Formula & Space group & Theory & Result \\
\hline
Co$_5$Fe & Cmmm & r²SCAN & minimum Co–Co interatomic distance 2.41 Å; distance between the nearest iron and cobalt atoms 2.42 Å \\
TiZrSe$_3$ & C2/m & r²SCAN & distance between the nearest titanium and selenium atoms 2.61 Å; distance between the nearest zirconium and selenium atoms 2.67 Å \\
GaIn$_3$Pd$_{12}$ & P4/mmm & r²SCAN & distance between the nearest palladium and gallium atoms 2.71 Å; minimum Pd–Pd interatomic distance 2.71 Å; distance between the nearest palladium and indium atoms 2.82 Å \\
Bi$_3$LaSr$_3$ & P2$_1$3 & r²SCAN+rVV10 & distance between the nearest lanthanum and bismuth atoms 3.28 Å; distance between the nearest strontium and bismuth atoms 3.35 Å \\
Np$_2$Rb$_3$S$_7$ & Cmmm & r²SCAN+rVV10 & distance between the nearest neptunium and sulfur atoms 2.44 Å; distance between the nearest rubidium and sulfur atoms 3.45 Å \\
Zn$_2$MgBa$_8$ & C2/m & r²SCAN & distance between the nearest barium and zinc atoms 3.31 Å; distance between the nearest barium and magnesium atoms 3.71 Å \\
Fe$_2$MnB$_4$ & Immm & r²SCAN & minimum B–B interatomic distance 1.73 Å; distance between the nearest iron and boron atoms 2.10 Å; distance between the nearest manganese and boron atoms 2.25 Å \\
Sn$_2$Ga$_3$IrY$_3$ & P$\bar{6}$2m & r²SCAN & distance between the nearest iridium and gallium atoms 2.68 Å; distance between the nearest yttrium and iridium atoms 2.84 Å; distance between the nearest gallium and tin atoms 2.92 Å \\
PuCeCl$_6$ & P$\bar{6}$ & r²SCAN+U & distance between the nearest plutonium and chlorine atoms 2.91 Å; distance between the nearest cerium and chlorine atoms 2.92 Å \\
BiEuSr$_2$Na$_3$P$_2$ & Amm2 & r²SCAN+rVV10 & distance between the nearest sodium and phosphorus atoms 2.92 Å; distance between the nearest sodium and bismuth atoms 3.05 Å; distance between the nearest europium and phosphorus atoms 3.24 Å; distance between the nearest strontium and phosphorus atoms 3.27 Å \\
Gd$_2$GePo & R$\bar{3}$m & r²SCAN+rVV10 & distance between the nearest gadolinium and germanium atoms 2.93 Å; distance between the nearest gadolinium and polonium atoms 3.24 Å \\
Mo$_5$W$_4$ & I4/mmm & r²SCAN & minimum Mo–Mo interatomic distance 2.73 Å; distance between the nearest tungsten and molybdenum atoms 2.73 Å; minimum W–W interatomic distance 2.73 Å \\
MgVI6 & R-3m & r²SCAN+U+rVV10 & distance between the nearest vanadium and iodine atoms 2.74 Å; distance between the nearest magnesium and iodine atoms 2.87 Å \\
Be$_2$AgCsF$_6$ & C2/c & r²SCAN & distance between the nearest beryllium and fluorine atoms 1.51 Å; distance between the nearest silver and fluorine atoms 2.38 Å; distance between the nearest cesium and fluorine atoms 2.96 Å \\
TaTlCl$_6$ & C2/c & r²SCAN+rVV10 & distance between the nearest tantalum and chlorine atoms 2.36 Å; distance between the nearest thallium and chlorine atoms 3.44 Å \\
EuNa$_3$I$_6$ & C2 & r²SCAN+rVV10 & distance between the nearest europium and iodine atoms 3.12 Å; distance between the nearest sodium and iodine atoms 3.15 Å \\